DFT results

Task: estimate the r²SCAN result for a Ga atom (with a share of the trapped electrons; neighbours O at 1.90, 1.91 and 1.95 Å; nearest metal In at 2.73 Å; 2.55 Å from the defect) at an O vacancy holding one H (charge -1; as H on metal; the missing O was bonded to 3 Ga; nearest metals Ga at 1.9 Å, Ga at 2.4 Å, Ga at 2.5 Å, Ga at 2.7 Å and Zn at 3.4 Å) in amorphous InGaZnO4 cooled from the melt at 3 K/ps (remark: such values missed their lab check; a learned potential made the glass; it may ionize in a larger cell; metals trap two of the electrons, and in HSE06 such forms are almost never as stable as charge +1; the sign means little, as η is near 1).
Answer: quadrupole interaction constant C_Q of the ⁷¹Ga nucleus 14.7 MHz and EFG tensor asymmetry 0.89